cubic BAs, substitutional Mo impurity at the B site, charge state +1, 2 unpaired electrons, free-carrier scattering neglected, defect concentration 1 × 10²⁰ cm⁻³ by PBEsol (partly with r2SCAN force constants) + T-matrix and Boltzmann transport (remark: the same calculation in r2SCAN missed its lab check on dopants that give free carriers; leaves out scattering by the defect's spin or reorientation; from a small supercell, whose images affect the defect strongly) → average phonon-defect scattering rate at 1.5 THz due to force-constant changes only 1.2 ns⁻¹, average phonon-defect scattering rate at 2 THz due to force-constant changes only 5.1 ns⁻¹, average phonon-defect scattering rate at 3 THz due to force-constant changes only 230 ns⁻¹, average phonon-defect scattering rate at 4 THz due to force-constant changes only 130 ns⁻¹, average phonon-defect scattering rate at 6 THz due to force-constant changes only 71 ns⁻¹, average phonon-defect scattering rate at 8 THz due to force-constant changes only 42 ns⁻¹
4H-SiC, substitutional Be impurity at the C site, 4H polytype, Be displaced from the quasi-cubic C site into a vacancy-interstitial-like configuration, q = +4, defect density 1e20 cm^-3, without phonon-carrier scattering by PBEsol (partly with r2SCAN force constants) + T-matrix and Boltzmann transport (remark: the same calculation in r2SCAN missed its lab check on dopants that give free carriers; the defect's scattering is probably a little low; from a small supercell, whose images affect the defect strongly) → average phonon-defect scattering rate at 2 THz due to force-constant changes only 0.36 ns⁻¹, average phonon-defect scattering rate at 3 THz due to force-constant changes only 2.7 ns⁻¹, average phonon-defect scattering rate at 4 THz due to force-constant changes only 63 ns⁻¹, average phonon-defect scattering rate at 6 THz due to force-constant changes only 210 ns⁻¹, average phonon-defect scattering rate at 8 THz due to force-constant changes only 120 ns⁻¹, average phonon-defect scattering rate at 12 THz due to force-constant changes only 170 ns⁻¹